1. amorphous SiO2 after drying, with 1.4 free OH/nm² and exposed, strained Si centers, C atom (bonded to 2 H and 2 C; C-C 1.52 to 1.54 Å) of intact adsorbed BuPO3H2, surface concentration Γ = 0.69 nm⁻²: HSE06 ΔSCF on r²SCAN+rVV10 geometries (remark: its lab check passed, but had no case like this; one small patch, and a learned potential made the glass; the surface is metastable, as it has a lower form; at best metastable, as a reacted form is lower) core-level C 1s binding energy (from the vacuum level of the adsorbate-free surface, calibrated to one measured line) 291.40 eV
2. adsorbate-free Ru(0001), C atom (in C4CrO4; bonded to O and Cr; one of 2 alike) of reacted Cr(CO)6 (split into C4CrO4 (on Ru) and 2 × CO (on Ru)), surface concentration Γ = 0.99 nm⁻²: RPBE ΔSCF on r²SCAN+rVV10 geometries (remark: its lab check passed, but had no case like this; other products may be lower) core-level C 1s binding energy (from the Fermi level, calibrated to one measured line) 285.16 eV
3. adsorbate-free W(110), C atom (in CH3; bonded to 3 H, and to 3 W of the surface; one of 2 alike) of reacted InMe3 (split into CH3In (on W) and 2 × CH3 (on W)), surface concentration Γ = 0.88 nm⁻²: r²SCAN ΔSCF on r²SCAN+rVV10 geometries (remark: its lab check passed, but had no case like this; other products may be lower) core-level C 1s binding energy (from the Fermi level, calibrated to one measured line) 284.45 eV
4. Mo(110) with half a monolayer of O adsorbed at three-fold hollows in a (2×1) pattern, C atom (bonded to 2 H, C and I) of intact adsorbed EtI, surface concentration Γ = 0.89 nm⁻²: r²SCAN ΔSCF on r²SCAN+rVV10 geometries (remark: its lab check passed, but had no case like this) core-level C 1s binding energy (from the Fermi level, calibrated to one measured line) 284.63 eV